DFT results

Task: estimate the scalar-relativistic r²SCAN result for the La–Re pair (neutral atoms, isolated) (lowest electronic state found, interaction energy divided by the bare nuclear Coulomb repulsion) (remark: not checked against measurements).
Answer: Coulomb screening function at an internuclear distance of 0.4 Å 0.0575, Coulomb screening function at an internuclear distance of 0.45 Å 0.0449, Coulomb screening function at an internuclear distance of 0.5 Å 0.0358, Coulomb screening function at an internuclear distance of 0.6 Å 0.0236, Coulomb screening function at an internuclear distance of 0.7 Å 0.0157 and Coulomb screening function at an internuclear distance of 0.8 Å 0.0106